Computed values

Calculations on Sb substituting for Mo in Mo2ReSnS8 in Cm (1 in 4) with HSE06 yield a mean density of states in a window of roughly ±0.4 eV centred on E$_{F}$ of 0.152 states/eV per atom.
With HSE06, we obtain for the (001) facet of scandium indium oxide (Sc$_{4}$In$_{2}$O) in I4/mmm, tetragonal (22.6 Å film) (remark: doubtful) an E$_{vac}$ − E$_{F}$ of 3.5 eV.
Calculations on the (100) surface of TaMo in C2/m (11.9 Å film) with LDA yield an E$_{vac}$ − E$_{F}$ of 3.8 eV.
With PBEsol, we obtain for CdSn2Te3 in I4/mmm a mean density of states in a window of roughly ±0.4 eV centred on E$_{F}$ of 0.230 states/eV per atom.
Calculations on the (100) facet of Fe-Co-Pt compound Fe$_{4}$CoPt$_{3}$ in I4/mmm, tetragonal (5.6 Å film) with r2SCAN yield an average nearest-neighbor distance of 2.529 Å, an extent of the slab's atomic coordinates along the surface normal of 4.234 Å and a shortest interatomic distance d$_{min}$ of 2.473 Å.
Calculations on the (010) facet of magnesium cadmium telluride (MgCdTe$_{2}$) in C2/m, monoclinic (10.5 Å film) with PET-MAD-S 1.6 (machine-learned potential) yield a surface energy of 0.5 J/m².
Calculations on the neutral tantalum vacancy (4-fold site) in barium tantalum oxide (BaTa$_{5}$O$_{8}$) in P4/m, tetragonal (28-atom cell) with r2SCAN yield an average outward relaxation of the first-neighbor shell around the defect of -0.013 Å and a maximum host-atom displacement Δr$_{max}$ of 0.087 Å.
With HSE06, we obtain for In2Al3P4Sb in Cm a calculated E$_{gap}$ of 1.8 eV.
With LDA, we obtain for aluminum-site manganese (site 1 of 2) in D022 Al$_{3}$V (16.7% Mn) a mean density of states in a window of roughly ±0.4 eV centred on E$_{F}$ of 0.863 states/eV per atom, an electron spin polarization in an energy window around E$_{F}$ of 3.54 %, a net spin magnetisation per cell of 0.766 μB and a largest single-site spin moment (m$_{max}$) of 0.682 μB.
Calculations on silver copper aluminum telluride (Ag$_{2}$CuAlTe$_{4}$) in C2, monoclinic with PBEsol yield a mean density of states in a window of roughly ±0.4 eV centred on E$_{F}$ of 0.561 states/eV per atom.
Calculations on L12 Ir$_{3}$Ti in Pm$\bar{3}$m, cubic with rSCAN yield a mean density of states in a window of roughly ±0.4 eV centred on E$_{F}$ of 0.701 states/eV per atom.
With r2SCAN, we obtain for a neutral Co-on-Si antisite in Co7Ge2Si2 in P-6m2 (33-atom cell) a mean density of states in a window of roughly ±0.4 eV centred on E$_{F}$ of 0.691 states/eV per atom, an electron spin polarization in an energy window around E$_{F}$ of -41.03 %, a net spin magnetisation per cell of 23.05 μB and a largest single-site spin moment (m$_{max}$) of 2.107 μB.
With PBEsol, we obtain for scandium-site zirconium in scandium platinum copper germanide (Sc$_{3}$Pt$_{3}$CuGe$_{2}$) in P31m, trigonal (1 in 9) a mean density of states in a window of roughly ±0.4 eV centred on E$_{F}$ of 0.545 states/eV per atom.
Calculations on the Rh-Ir-Pt compound Rh$_{15}$Ir$_{2}$Pt$_{19}$ in P$\bar{1}$, triclinic (far pair) with r2SCAN yield a minimum distance between the two iridium atoms of 4.707 Å.
With r2SCAN, we obtain for the (100) facet of Cu-Ga-Al compound CuGaAl in P4/nmm, tetragonal (10.2 Å film) (remark: doubtful) an E$_{vac}$ − E$_{F}$ of 4.6 eV.
Calculations on silver-site lead (site 1 of 3) in silver tantalum niobium telluride (Ag$_{6}$TaNbTe$_{8}$) in P$\bar{4}$m2, tetragonal (1 in 12) with LAK yield a net spin magnetisation per cell of 1 μB and a largest single-site spin moment (m$_{max}$) of 0.504 μB.
With PBEsol, we obtain for a (10$\bar{1}$0)-oriented film of Mn-Fe-Al compound Mn$_{2}$Fe$_{3}$Al$_{4}$ (about 14 Å thick (on the ordered crystal's own axes), with Ga for the outermost Al) an average nearest-neighbor distance of 2.387 Å, a thickness t measured between outermost atomic centres of 13.03 Å and a nearest-neighbor distance between a substituted site and the rest of the film of 2.414 Å.
With LDA, we obtain for the Ba-Cu-Sn compound BaCuSn in C2/m, monoclinic a mean density of states in a window of roughly ±0.2 eV centred on E$_{F}$ of 0.588 states/eV per atom.
Calculations on a two-dimensional (2D) nanosheet of GaAgP$_{2}$S$_{6}$ in C2, monoclinic (2 layers) with TASK yield an ionisation energy of 6.0 eV.
With HSE06, we obtain for a neutral Te vacancy (site 3 of 4) in MgCd7Te8 in Fmm2 (32-atom cell) an average outward relaxation of the first-neighbor shell around the defect of -0.153 Å and a maximum host-atom displacement Δr$_{max}$ of 0.898 Å.
With LDA, we obtain for iron-site manganese in Nb-Fe compound Nb$_{2}$Fe in I4/mcm, tetragonal (1 in 8) a mean density of states in a window of roughly ±0.4 eV centred on E$_{F}$ of 1.208 states/eV per atom.
Calculations on zinc silver niobium sulfide (ZnAg$_{5}$Nb$_{2}$S$_{8}$) in C222, orthorhombic (far pair) with LDA (remark: doubtful: it includes the strain energy of another functional's geometry) yield a pair interaction energy E$_{int}$ (negative values indicate attraction) of 0.050 eV.
With mTASK, we obtain for SnTiS$_{3}$Se in Pm, monoclinic an electron band mass of 1.16 m_e.
Calculations on rhodium-site nickel in indium rhodium fluoride (InRhF$_{6}$) in R$\bar{3}$, rhombohedral (1 in 4) with AM05 yield a largest single-site spin moment (m$_{max}$) of 1.839 μB.